## SrY2O4 in Pnma
r²SCAN results
∂E$_g$/∂p: -4.4 meV/GPa
calculated volume deformation potential of the band gap a$_V$: 0.52 eV
calculated direct band gap deformation potential ∂E$_g$,dir/∂ln V: 0.52 eV
bulk modulus: 118 GPa

## Hf$_3$ZrAs$_4$ in P3m1, No. 156
r²SCAN results
ε′(633 nm): -2.6
ε″(633 nm): 18

## Ba4N2HI in R-3m
r²SCAN+rVV10 results
conduction-band effective mass: 0.77 m_0

## CsCu2IBrCl in P21/m
r²SCAN+rVV10 results
average Bader volume per Cs atom: 37.9 Å³
average Bader volume per Cu atom: 13.9 Å³
average Bader volume per I atom: 39.7 Å³
average Bader volume per Br atom: 36.4 Å³
average Bader volume per Cl atom: 30.5 Å³

## K$_6$OBr$_4$ in R-3c, No. 167
r²SCAN+rVV10 results
nearest-neighbour K–O distance: 2.57 Å
nearest-neighbour K–Br distance: 3.20 Å

## Cs$_3$Sn$_2$GeBr$_9$ in P-3m1, No. 164
r²SCAN+rVV10 results
average Bader volume per Cs atom: 42.1 Å³
average Bader volume per Sn atom: 21.6 Å³
average Bader volume per Ge atom: 16.9 Å³
average Bader volume per Br atom: 40.0 Å³

## ZnAlAsS in R3m, No. 160
r²SCAN results
formation energy from the elements: -0.80 eV/atom

## LaMnAgGe$_2$ in I-4m2, No. 119
r²SCAN results
ħω_p: 3.43 eV
RMS Fermi velocity: 4.94 ×10⁵ m/s
resistivity–mean free path product (ρλ): 23.6 ×10⁻¹⁶ Ω m²
plasma frequency along the direction where it is lowest: 3.37 eV
highest plasma frequency ω$_p$ in any direction: 3.55 eV
ρλ along the most favorable axis: 18.8 ×10⁻¹⁶ Ω m²

## AgPtAuO$_4$ in Imma, No. 74
r²SCAN results
principal component of the electric field gradient at the silver site: 8.19 ×10²¹ V/m²
η$_Q$(Ag): 0.22

## AuSn$_3$Se$_4$ in I4/mmm, No. 139
r²SCAN+rVV10 results
DOS at the Fermi level: 0.31 per eV per atom

## YMnB$_4$ in Pbam, No. 55
r²SCAN results
cell volume per atom: 9.7 A^3/atom

## C$_{14}$H$_{24}$F$_4$N$_4$Ti in P-1, No. 2
r²SCAN+rVV10 results
calculated E$_g$^dir: 2.56 eV

## MgBr2·9H2O in C2/c
r²SCAN+rVV10 results
E above hull: 0.0 meV per atom
cohesion energy: 3.59 eV/atom
density ρ: 1.97 g/cm³

## Ni3Al2B2 in Cmmm
r²SCAN results
ε′(633 nm): 3.0
ε″(633 nm): 11

## Ti2PdCu in I4/mmm
r²SCAN results
mean atoms-in-molecules (AIM) charge on Ti: 1.14 e
mean atoms-in-molecules (AIM) charge on Pd: -1.46 e
mean atoms-in-molecules (AIM) charge on Cu: -0.82 e

## Y$_2$MnNi$_9$ in P4/mmm, No. 123
r²SCAN results
calculated band gap: 0.00 eV

## rubidium tetraborate in P-1, No. 2
HSE06 results
calculated band gap: 6.38 eV

## Tl$_2$MnGeCl$_6$ in R-3, No. 148
r²SCAN+U+rVV10 results
magnetic moment per atom: 0.00 Bohr magnetons per atom

## BiHfSnO$_6$ in P4$_2$nm, No. 102
r²SCAN results
interband ε$_2$ at 0.5 eV: 0.67
interband ε$_2$ at 0.75 eV: 0.01
interband ε$_2$ at 1 eV: 0.00
interband ε$_2$ at 1.25 eV: 0.00
interband ε$_2$ at 1.5 eV: 0.06
interband ε$_2$ at 2 eV: 2.2

## BaLa$_5$Te$_6$ in C2/m, No. 12
r²SCAN+rVV10 results
occupied Te 5s band center relative to the Fermi level: -12.13 eV
number of electrons in occupied 5p states per Te atom: 4.5
occupied Te 5p band center relative to the Fermi level: -3.89 eV

## LaPd$_4$CuZn$_2$ in R-3m, No. 166
r²SCAN results
nearest-neighbour Pd–Cu distance: 2.52 Å
nearest-neighbour Pd–Zn distance: 2.58 Å
nearest-neighbour La–Pd distance: 3.04 Å

## GaSn in Pmmn, No. 59
r²SCAN results
interband ε$_2$ at 0.5 eV: 82
interband ε$_2$ at 0.75 eV: 60
interband ε$_2$ at 1 eV: 48
interband ε$_2$ at 1.25 eV: 59
interband ε$_2$ at 1.5 eV: 68
interband ε$_2$ at 2 eV: 34

## Y$_2$Sc$_2$Ge$_2$N in I4/mmm, No. 139
r²SCAN results
J$_s$: 0.070 T
Fermi-level spin polarization: 64 %

## Ag$_3$AsSe$_4$ in Pmn2$_1$, No. 31
r²SCAN with spin–orbit coupling results
valence-band spin splitting: 4 meV
conduction-band spin splitting: 0.00 meV
spin-splitting strength α in the conduction band: 0.08 eV Å